Calculated properties

MoSi2C3 (P63mc)
functional: MACE-MPA-0 (machine-learned potential)
lowest zone-centre optic mode frequency (negative when imaginary): 73.40 1/cm

SrLa2TiO6 (R-3, no. 148)
functional: GGA-PBEsol
lowest zone-centre optic mode frequency (negative when imaginary): 111.0 1/cm
⟨ε∞⟩: 5.063
directionally averaged long-wavelength refractive index: 2.250
linear birefringence (e-ray index minus o-ray index): -0.020

ordered ZnS0.25Se0.5Te0.25 (Pmm2, no. 25)
functional: GGA-PBEsol
lowest zone-centre optic mode frequency (negative when imaginary): 50.33 1/cm

NaLi2O9 (Imm2, no. 44)
functional: MACE-MPA-0 (machine-learned potential)
remark: doubtful: it relaxed to a cell whose proportions differ from the given one's by over 8%
lowest zone-centre optic mode frequency (negative when imaginary): 51.62 1/cm

Cd2STe (Pmn21), at 1.5 GPa
functional: r²SCAN
lowest zone-centre optic mode frequency (negative when imaginary): 30.27 1/cm

Ta2Pb (I4/mmm, no. 139)
functional: PET-MAD-S 1.6 (machine-learned potential)
lowest zone-centre optic mode frequency (negative when imaginary): 102.3 1/cm

Cu2O (Pn-3m), +3% shear strain between [110] and [001]
functional: HSE06
lowest zone-centre optic mode frequency (negative when imaginary): 90.52 1/cm

Nb2Si3C5 (R3m, no. 160)
functional: GGA-PBEsol
lowest zone-centre optic mode frequency (negative when imaginary): -35.64 1/cm

ordered TiPtNiIn0.5Al0.5 (P-4m2, no. 115), +0.5% uniaxial strain along [001]
functional: r²SCAN
lowest zone-centre optic mode frequency (negative when imaginary): 66.55 1/cm

LiMgPtSb (F-43m)
functional: HSE06
lowest zone-centre optic mode frequency (negative when imaginary): 76.18 1/cm

ordered BeCd0.5Zn0.5S2 (P3m1, no. 156)
functional: GGA-PBEsol
lowest zone-centre optic mode frequency (negative when imaginary): 43.59 1/cm
⟨ε∞⟩: 5.865
directionally averaged long-wavelength refractive index: 2.422
linear birefringence (e-ray index minus o-ray index): 0.110

Ti3TeSe5 (P31m)
functional: r2SCAN+D3(BJ)
lowest zone-centre optic mode frequency (negative when imaginary): 95.04 1/cm